[r2SCAN with HSE06 band edges] hexagonal SrAl2O4 (space group P6_3), Mg_Al defect, 6c (0.02, 0.34, 0.7): zero phonon line (electron capture at charge 0) = 4.06 eV, relaxation energy (electron capture at charge 0) = 1.44 eV, mean phonon energy (electron capture at charge 0) = 60 meV, classical barrier to nonradiative capture (electron capture at charge 0) = 1.19 eV, emission peak if radiative (electron capture at charge 0) = 2.62 eV, emission width at 300 K (electron capture at charge 0) = 0.76 eV
[DFT-r2SCAN] BaCu2S2(103) surface (space group I4/mmm), Cu termination above S: outer atoms move out from slab middle (Cu) = -0.47 Å